First-principles data

Hf2TiPd4P4 in Pm was studied in r2SCAN, where its nearest neighbours (Pd–P) equals 2.38 Å, its nearest neighbours (Ti–P) equals 2.45 Å and its nearest neighbours (Hf–P) equals 2.63 Å.